{"compound": "ScMnCo", "space_group": "Imma", "method": "DFT (PBEsol)", "remark": "not the ground state", "formation energy per atom [eV/atom]": -0.28}
{"compound": "BaCdSn2", "space_group": "Amm2", "method": "LAK", "remark": "doubtful: it includes the strain energy of another functional's geometry", "formation energy per atom [eV/atom]": -0.18}
{"compound": "ScYAl4N6", "space_group": "Cm", "method": "PET-OMat-S (machine-learned potential)", "formation energy per atom [eV/atom]": -1.50}
{"compound": "Fe2GaB2", "space_group": "Cmmm", "method": "DFT (PBE)", "formation energy per atom [eV/atom]": -0.22}
{"compound": "HfWO5", "space_group": "I4mm", "method": "DFT (PBE)", "formation energy per atom [eV/atom]": -2.57}
{"compound": "MgZnSSe", "space_group": "R3m", "method": "DFT-LDA", "formation energy per atom [eV/atom]": -1.04}
{"compound": "HfZrO4", "space_group": "P21/c", "method": "SCAN", "remark": "doubtful: it includes the strain energy of another functional's geometry", "formation energy per atom [eV/atom]": -3.83}
{"compound": "HfMoS5", "space_group": "Pm", "method": "MS2", "remark": "doubtful: it includes the strain energy of another functional's geometry", "formation energy per atom [eV/atom]": -0.58}
{"compound": "Ti3Ta2VN6", "space_group": "Amm2", "method": "PET-OMat-S (machine-learned potential)", "formation energy per atom [eV/atom]": -1.40}
{"compound": "CoTiF6", "space_group": "Fm-3m", "method": "r2SCAN+rVV10", "remark": "not the ground state", "formation energy per atom [eV/atom]": -3.10}
{"compound": "Pt6ZnSn", "space_group": "P4/mmm", "method": "DFT (PBEsol)", "remark": "doubtful: it includes the strain energy of another functional's geometry", "formation energy per atom [eV/atom]": -0.35}
{"compound": "SrPbHf2O6", "space_group": "P4/mmm", "method": "DFT (PBEsol)", "formation energy per atom [eV/atom]": -3.05}
{"compound": "GeSi2N4", "space_group": "P21/m", "method": "PET-OMAD-S (machine-learned potential)", "formation energy per atom [eV/atom]": -0.90}
{"compound": "MgMn4S6", "space_group": "R-3", "method": "DFT (PBEsol)", "formation energy per atom [eV/atom]": -0.72}
{"compound": "NaLi2CuHfSe4", "space_group": "P-42m", "method": "DFT (PBE)", "formation energy per atom [eV/atom]": -1.06}
{"compound": "CuO", "space_group": "Fm-3m", "lab value": "CuO (tenorite, C2/c): formation enthalpy = -157.3 kJ/mol (298 K)", "method": "MACE-MPA-0 (machine-learned potential)", "formation energy per atom [eV/atom]": -0.55}
{"compound": "La2Mg17", "space_group": "R-3m", "method": "optB88-vdW", "remark": "doubtful: it includes the strain energy of another functional's geometry", "formation energy per atom [eV/atom]": -0.08}
{"compound": "Cs2AgSbI6 double perovskite", "method": "DFT (PBE)", "formation energy per atom [eV/atom]": -0.95}
{"compound": "Li2PbSnS5", "space_group": "P3m1", "method": "rSCAN", "remark": "doubtful: it includes the strain energy of another functional's geometry", "formation energy per atom [eV/atom]": -0.65}
{"compound": "SiO2", "space_group": "Ima2", "lab value": "SiO2 (alpha, P3121): formation enthalpy = -910.94 kJ/mol (298 K)", "method": "DFT (PBEsol)", "formation energy per atom [eV/atom]": -2.87}
{"compound": "Ag2CaO2", "space_group": "C2/c", "method": "MACE-MPA-0 (machine-learned potential)", "formation energy per atom [eV/atom]": -1.28}
{"compound": "Ba2CuTlO5 (Tl-1201)", "method": "MACE-MPA-0 (machine-learned potential)", "formation energy per atom [eV/atom]": -1.64}
{"compound": "TiBiAl2O6", "space_group": "R32", "method": "MACE-MPA-0 (machine-learned potential)", "formation energy per atom [eV/atom]": -2.49}
{"compound": "Mo4S3Se4Te", "space_group": "Cm", "method": "PET-MAD-S 1.6+D3(BJ) (machine-learned potential)", "formation energy per atom [eV/atom]": -0.80}